DFT results

At the DFT-PBEsol level, CdHg5S6 [P1] shows an energy of formation of -0.22 eV per atom.

At the DFT-r2SCAN level, Hf3Fe6Sn2C [P-3m1] (remark: doubtful: it includes the strain energy of another functional's geometry) shows an energy of formation of 0.37 eV per atom.

According to DFT-PBE, Ti2NbTaSi8 [Pmm2] has an energy of formation of -0.45 eV per atom.

According to SevenNet-l3i5 (machine-learned potential), Cu2Te [Cmcm] has an energy of formation of 0.09 eV per atom. In experiments on Cu2Te (phase not stated), the formation enthalpy is -10 kcal/mol (298 K).

According to DFT-PBE, a sheet of SnS2 has an energy of formation of -0.38 eV per atom.

At the AM05 level, In3Ga2AlSb6 [C2] (remark: doubtful: it includes the strain energy of another functional's geometry) shows an energy of formation of -0.09 eV per atom.

At the MACE-MPA-0 (machine-learned potential) level, HfZrNb2N4 [Pmm2] shows an energy of formation of -1.41 eV per atom.

At the DFT-PBE level, Ga3BIn [Pm-3m] shows an energy of formation of 0.38 eV per atom.

According to DFT-PBE, CuMo3 [R-3m] has an energy of formation of 0.39 eV per atom.

At the PW91 level, PdCu7 [Pmm2] (remark: doubtful: it includes the strain energy of another functional's geometry) shows an energy of formation of -0.01 eV per atom.

According to DFT-PBE, TaRuCo2 [P4/mmm] has an energy of formation of -0.21 eV per atom.

According to DFT-PBEsol, SrPbTi2S6 [P4/mmm] has an energy of formation of -1.20 eV per atom.

According to PET-OMat-S (machine-learned potential), HfZrTiN3 [C2/m] has an energy of formation of -1.71 eV per atom.

At the PBE+D3(BJ) level, AgSbOTe [P3m1] (remark: doubtful: it includes the strain energy of another functional's geometry) shows an energy of formation of -0.05 eV per atom.

According to DFT-PBE, Dy2Mn17C3 [R-3m] has an energy of formation of -0.10 eV per atom.

At the DFT-PBE level, Al3AgSn [Cm] shows an energy of formation of 0.11 eV per atom.

According to r²SCAN+rVV10, CSi3 [R3m] (remark: doubtful: it includes the strain energy of another functional's geometry) has an energy of formation of 0.27 eV per atom.

At the DFT-PBEsol level, WTeO6 [P4/mbm] shows an energy of formation of -1.53 eV per atom.

At the DFT (LDA) level, Ca2LaNbO6 [Pmm2] (remark: doubtful: it includes the strain energy of another functional's geometry) shows an energy of formation of -3.17 eV per atom.

At the DFT-PBEsol level, SnSiO4 [Pnc2] shows an energy of formation of -2.17 eV per atom.

At the DFT-PBE level, Hg2Cd4Se3Te3 [P3m1] shows an energy of formation of -0.41 eV per atom.

At the DFT-r2SCAN level, PbAs2S4 [Pnma] (remark: doubtful: it includes the strain energy of another functional's geometry) shows an energy of formation of -0.29 eV per atom.

At the PET-OMAD-S (machine-learned potential) level, Ti6InAlC2 [P4/mmm] shows an energy of formation of -0.64 eV per atom.

According to DFT-PBEsol, In2AlBN4 [Cm] has an energy of formation of -0.31 eV per atom.